Simulation summary

compound	symmetry	case	method	remark	highest phonon wavenumber at q = 0 (without LO–TO splitting) [cm⁻¹]
Ba3La	#65	in the unit cell of Ba3Sr	r2SCAN meta-GGA	without LO-TO splitting	67
La2Pt2Hg	#71	in the unit cell of La2Pt2Zn	HSE06 hybrid DFT	without LO-TO splitting	162
TaTiAu8	#65	-	PET-OMAD-S (machine-learned potential)	without LO-TO splitting	235
TaCoGe	#129	-	SevenNet-l3i5 (machine-learned potential)	without LO-TO splitting	286
InGeCrF6	#143	-0.75% axial strain in the [11-20] direction	r2SCAN+rVV10	without LO-TO splitting	577
ordered LiAl0.5In0.5Se2	#82	-	r2SCAN+D4	without LO-TO splitting	369
monoclinic Cu2SiS3	-	-	HSE06 hybrid DFT	without LO-TO splitting	572
Ca2Cu2Ge2C	#12	-	r2SCAN meta-GGA	without LO-TO splitting	763
WRuIr2	#119	-	r2SCAN meta-GGA	without LO-TO splitting	179
Eu2O2Se	#164	-3% axial strain in the [11-20] direction	DFT (PBEsol)	without LO-TO splitting	396
Nb3V2Cr	#65	-	HSE06 hybrid DFT	without LO-TO splitting	281
InZr3	#139	-	r2SCAN meta-GGA	without LO-TO splitting	202
In2Al5P7	I-4m2	-	r2SCAN meta-GGA	without LO-TO splitting	467
Sn2SiC	#156	-1% axial strain in the [0001] direction	HSE06 hybrid DFT	without LO-TO splitting	567
MnPd7	#225	-	HSE06 hybrid DFT	not the ground state; without LO-TO splitting	229
CdZn3SeTe3	R3m	at 8 GPa	r2SCAN meta-GGA	without LO-TO splitting	255
FrCsAg2Te2	#164	-	r2SCAN meta-GGA	without LO-TO splitting	126
GeAs2Te4	R-3m	-1.2% biaxial strain in the (0001) plane	DFT-LDA	without LO-TO splitting	204
RbTlSn2Cl6	#146	-	DFT (PBEsol)	without LO-TO splitting	248
Co3Al2	#166	-	r2SCAN meta-GGA	without LO-TO splitting	388
ordered Ga0.6Al0.4As0.2Sb0.8	#160	-1.6% axial strain in the [0001] direction	PET-MAD-S 1.6 (machine-learned potential)	without LO-TO splitting	333
Ti2Al3	C2/m	-	SevenNet-l3i5 (machine-learned potential)	doubtful: it relaxed to a cell whose proportions differ from the given one's by over 8%; without LO-TO splitting	334
WTiRuNi	#47	-	HSE06 hybrid DFT	without LO-TO splitting	302
tin nitride (Sn3N4)	#62	-	DFT (PBEsol)	without LO-TO splitting	717
TaMoSi	#46	-	DFT (PBEsol)	without LO-TO splitting	454
HfTa	Fd-3m	on the lattice of HfW	r2SCAN meta-GGA	without LO-TO splitting	166
YScPtPd	#216	-	MACE-MPA-0 (machine-learned potential)	without LO-TO splitting	177
Li3Lu2ScS6	#162	-	r2SCAN meta-GGA	without LO-TO splitting	379
CoPdAgIn	#47	-	HISS	without LO-TO splitting	192
Ra3SrO4	Cmmm	-	PET-MAD-S 1.6 (machine-learned potential)	without LO-TO splitting	362
HfRuIrAl	#216	-	DFT (PBEsol)	without LO-TO splitting	287
SrZnGeS4	I-4	-	r2SCAN meta-GGA	without LO-TO splitting	397